Crystal  Space group  System  Method  Remark  Isotropic hyperfine coupling constant of ¹⁷⁷Hf [MHz]  b(¹⁷⁷Hf) in A∥ = a + 2b [MHz]
monoclinic HfO<sub>2</sub>  P2<sub>1</sub>/c  lithium at an interstitial site (Li<sub>i</sub>), charge 0, spin 1/2, about C1 symmetry, nucleus: Hf with 7 O at 2.05 to 2.23 Å, 3.3 Å from the atom with the most spin  PBEsol on HSE06 geometries  hardly checked against measurements for such a metal; this charge is never the stable one; the orbital term is left out, and may be large; the isotropic part lacks core polarization  17.3  -1.05